{"formula": "MgZrAs2Se6", "sg": "P-1", "xc": "r²SCAN+rVV10", "atomic volume [A^3/atom]": 24}
{"formula": "Al1 Co4 Fe3", "sg": "P4/mmm", "xc": "DFT-r2SCAN", "atomic volume [A^3/atom]": 11}
{"formula": "B48 Mn3 Si8 Ti1", "sg": "P1", "xc": "DFT-r2SCAN", "atomic volume [A^3/atom]": 9}
{"formula": "Au3 Ba1 Ga1 S4", "sg": "C2/m", "xc": "DFT-r2SCAN", "atomic volume [A^3/atom]": 25}
{"formula": "Cs2 Fe2 O9 P1 V1", "sg": "C2/m", "xc": "r²SCAN+U", "atomic volume [A^3/atom]": 16}
{"formula": "BiSi2Se6", "sg": "P63/mcm", "xc": "r²SCAN+rVV10", "atomic volume [A^3/atom]": 26}
{"formula": "Gd2 Mg1 O4", "sg": "Cmce", "xc": "DFT-r2SCAN", "atomic volume [A^3/atom]": 13}
{"formula": "Li2RuVO6", "sg": "Pc", "xc": "DFT-r2SCAN", "atomic volume [A^3/atom]": 10}
{"formula": "B4 Mg5", "sg": "Immm", "xc": "DFT-r2SCAN", "atomic volume [A^3/atom]": 13}
{"formula": "Bi1 Ge1 O5 Sn1", "sg": "P1", "xc": "r²SCAN+rVV10", "atomic volume [A^3/atom]": 13}
{"formula": "BiSnF5", "sg": "Pmn21", "xc": "r²SCAN+rVV10", "atomic volume [A^3/atom]": 15}
{"formula": "Al3 Hf1 Si1", "sg": "Pmmm", "xc": "DFT-r2SCAN", "atomic volume [A^3/atom]": 17}